DFT results

At the r2SCAN+rVV10 level, an inhibitor layer of bis(dimethylamino)dimethylsilane (bound by SiMe2(NMe2)2 + H* → SiC4H12N* + C2H7N) on (0001) surface of β-Si3N4 with 6.0 OH and 6.0 NH groups per square nanometre (supercell area of 1.50 nm²) (remark: this method missed its lab check on layers' densities and losses; the slab has a lower form) shows a reaction energy per added molecule (from 0 to 0.7 per nm²) of -1.19 eV, a reaction energy per added molecule (from 0.7 to 1.3 per nm²) of -1.13 eV, a reaction energy per added molecule (from 1.3 to 2 per nm²) of -1.16 eV and a reaction energy per added molecule (from 2 to 2.7 per nm²) of 0.19 eV. According to HSE06 hybrid DFT, Te on O's site in alpha-quartz SiO2 [P3221] (net spin 1 μB at charge +3 and 2 μB at charge +2) (remark: it has rearranged away from the named sites; an unsure charge correction; such values missed their lab check) has a relaxation energy (charge +3, from the geometry of charge +2) of 1.79 eV, a Huang Rhys factor (charge +3, from the geometry of charge +2) of 66, an effective phonon energy (charge +3, along the +3/+2 configuration coordinate) of 23 meV, a relaxation energy (charge +2, from the geometry of charge +3) of 2.34 eV, a Huang Rhys factor (charge +2, from the geometry of charge +3) of 150 and an effective phonon energy (charge +2, along the +3/+2 configuration coordinate) of 14 meV. According to HSE06-D3//r2SCAN+rVV10, GaMe3 adsorbed on chlorinated rutile TiO2(110), with 2.6 terminal Cl and 2.6 bridging Cl per nm² (coverage 0.87 per nm², reacted: split into GaCH3 (on Cl and O) and C2H6 (unbound), 2 Ga-C bonds opened and 1 C-C bond formed) (remark: not checked against measurements; electrons probably enter the slab's conduction band, so it's sensitive to the cell and method; depends on the slab's thickness; other products may be lower) has a reactive adsorption energy from the gas (negative if exothermic) of -2.40 eV. According to scalar-relativistic r2SCAN, an isolated neutral N–Sn atom pair (minimum-energy electronic state among those found) has an energy of the next electron configuration found above the lowest (0.45 Å apart) of 0.29 eV, an energy of the next electron configuration found above the lowest (0.7 Å apart) of 0.01 eV, an energy of the next electron configuration found above the lowest (0.8 Å apart) of 0.68 eV, an energy of the next electron configuration found above the lowest (0.9 Å apart) of 0.48 eV, an energy of the next electron configuration found above the lowest (1 Å apart) of 0.45 eV and an energy of the next electron configuration found above the lowest (1.8 Å apart) of 0.31 eV. At the rev-vdW-DF2 level, the reaction NH3* + Cl* → NH2* + HCl* on Al-terminated Al3Ta(110) shows a N-H distance in the transition state (breaking bond) of 1.77 Å, a H-Cl distance in the transition state (forming bond) of 1.38 Å, a magnitude of the transition state's imaginary frequency (rigid slab) of 245 cm-1, a net Bader charge on the adsorbate in the transition state of -0.88 e and a zero-point correction to the forward barrier of -0.14 eV. At the harmonic transition-state theory on optB88-vdW//rev-vdW-DF2 level, the elementary step Al(C2H5)3* → Al(C2H5)2* + C2H5* on CoAl(110) with mixed Al/Co termination (remark: the same calculation in rev-vdW-DF2 missed its lab check on barriers; no saddle, as the path falls straight to the products) shows a log10 of the forward rate constant in s⁻¹ (200 °C) of 13.0, a log10 of the forward rate constant in s⁻¹ (300 °C) of 12.9, a log10 of the forward rate constant in s⁻¹ (400 °C) of 12.8, a log10 of the backward rate constant in s⁻¹ (300 °C, per site at unit coverages) of 9.2 and a log10 of the reaction probability per collision from the gas (300 °C) of 0.0. According to HSE06 ΔSCF on r2SCAN+rVV10 geometries, a C atom (bonded to 2 O and C, and to N of the surface) of intact adsorbed acetic acid on bare (10-10) face of GaN (surface coverage 1.01 nm⁻²) (remark: not checked against measurements; at best metastable, as a reacted form is lower) has a core-level C 1s binding-energy shift (relative to C bonded to 2 O and C in gaseous AcOH) of -2.77 eV. According to rev-vdW-DF2, the reaction cyclo[CCHCHCHCH]* → CHCHCHCHC* on Si-terminated ZrSi2(021) (axes c < a < b) (remark: not checked against measurements) has a reaction energy (each species adsorbed separately) of 0.36 eV. At the scalar-relativistic Hartree-Fock level, an isolated pair of neutral C and Na atoms (lowest electronic state found, relative to the separate atoms) (remark: not checked against measurements) shows an interaction energy (0.07 Å apart) of 8670.7 eV, an interaction energy (0.1 Å apart) of 5175.9 eV, an interaction energy (0.125 Å apart) of 3635.9 eV, an interaction energy (0.15 Å apart) of 2673.4 eV, an interaction energy (0.2 Å apart) of 1601.7 eV and an interaction energy (0.25 Å apart) of 1065.2 eV. According to r2SCAN meta-GGA, ε-NiIn (remark: not checked against measurements) has a share of the projected density of states at the Fermi level (Ni s orbitals) of 2 %, a share of the projected density of states at the Fermi level (Ni p orbitals) of 1 %, a share of the projected density of states at the Fermi level (Ni d orbitals) of 57 %, a share of the projected density of states at the Fermi level (In s orbitals) of 3 % and a share of the projected density of states at the Fermi level (In p orbitals) of 36 %. According to HSE06 on r2SCAN+rVV10 geometries, Gd-doped zinc-blende GaN (25% of cations replaced) (fully relaxed, single Ga36Gd12N48 SQS) (remark: not checked against measurements) has an energy relative to the wurtzite phase of 80.3 meV per formula unit. According to PBEsol on r2SCAN+rVV10 geometries, an isolated slab with 6 metal-atom layers built from bulk P42/nmc Hf0.5Zr0.5O2 in the (110) orientation (indexed using lattice parameters 3.6, 3.6 and 5.2 Å, alternating planes of hafnium and zirconium, uptake of 1 HF per 26 Å² cell on each face) (remark: not checked against measurements; it may have no barrier to the lower form; sensitive to the arrangement of H; only metastable) has a magnitude of the difference between its faces' vacuum levels of 0.01 eV.